Computed values

MgHgSe2 in R3m by DFT-PBE => cell length a 4.351 angstrom, c lattice constant 21.06 angstrom, D_calc 5.523 g/cm3, mean NN distance 2.631 angstrom, average distance between Se and its 4 nearest neighbours 2.656 angstrom
ordered Sn0.5Si0.5C in P-4m2 by DFT-PBEsol => cell length a 3.304 angstrom, c lattice constant 4.719 angstrom
Ba3In2O6 in I4/mmm, F(O) (next to 1 In), x_F = 8.33% by DFT-PBEsol => cell length a 4.250 angstrom, c lattice constant 20.97 angstrom, mean nearest-neighbor distance dNN of the dopant site 2.333 angstrom, relative variation of the volume per atom 0.804 %
Hf3Zr4N7 in P-1, C(N) (next to 6 Zr), 1 of 14 replaced by DFT-r2SCAN => cell length a 3.227 angstrom, lattice constant b 7.225 angstrom, c lattice constant 7.936 angstrom, average of the 6 shortest interatomic distances from the doping site 2.259 angstrom, relative variation of the volume per atom 0.647 %